Calculated properties

Q: What does GGA-PBE give for Heusler compound CrRu2Si?
A: The mass density is 9.07 g/cc, the formation energy with respect to competing phases is -95 meV per atom and the cohesive energy (E_coh) is 5.97 eV/atom.

Q: What does r²SCAN give for PtRhLuSi in Cmcm, #63?
A: The mass density is 11.91 g/cc, the cohesive energy (E_coh) is 6.28 eV/atom and the Fermi-level density of states is 0.286 per eV per atom.